DFT results

When the reaction Na-O + NH3 → Na-NH2 + H-O of one molecule with one Na-O bond in amorphous-phase Na2Si2O5 (at one typical 2.33 Å bond of the attacked NaO5 unit, leaving-group O attached to 1 Si and 3 Na, its other bonds at 94°, 101° and 113° to this one) is calculated with r2SCAN+rVV10 (remark: not checked against measurements; a learned potential made the glass; other bonds change too; the search is unsure in glasses with a metal), the energy of the molecule beside the bond before it reacts (relative to the free gas and the empty glass) is -0.35 eV.

When the reaction Si-C + H2 → Si-H + H-C of one molecule with one Si-C bond in non-crystalline SiCN hydrogenated to 21 at.% H (cell formula Si46N32C26H28) (for one 2.09 Å Si–C bond selected for low transition-state energy, attacked Si coordinated by 2 N and 2 C, leaving C by 1 H and 3 Si, at 101°, 111° and 129° to the breaking bond) is calculated with r2SCAN on r2SCAN+rVV10 geometries (remark: not checked against measurements; the glass is a bond-switching model; this glass's gap and easiest reactions may be those of defects), the energy of the molecule beside the bond before it reacts (relative to the free gas and the empty glass) is 0.89 eV.